Simulation summary

formula, symmetry, case, theory, result
monoclinic Ag1 Nb2 Te4, C2/m, -, PBEsol, enthalpy of formation -0.37 eV per atom
rhombohedral In1 Ni2 O6 Sb1, R3, -, r2SCAN, modulus of rigidity (G) 82 GPa; Young's modulus 214 GPa
Mn2Fe3, C2/c, (20-1) surface, RPBE, N adsorption energy (RPBE) -1.10 eV
LiSn4Te5, I4/mmm, -, r²SCAN+rVV10, enthalpy of formation -0.38 eV per atom
monoclinic Bi1 S1 Te1, P2_1/c, -, r²SCAN+rVV10, volume 30.0 Å³ per atom
monoclinic As3 Cu1 Ge2, Cc, (010) facet, r2SCAN, vacuum work function 4.77 eV
cubic Mo1 Zn6, Fm-3m, -, r2SCAN, ρ_calc 7.33 g/cc; decomposition energy (negative if stable) 4 meV atom⁻¹; cohesive energy (E_coh) 2.11 eV per atom; DOS(E_F) 0.40 per eV per atom
tetragonal Ga1 N4 Ti8, I4/m, -, LDA, modulus of rigidity (G) 77 GPa; Young's modulus 203 GPa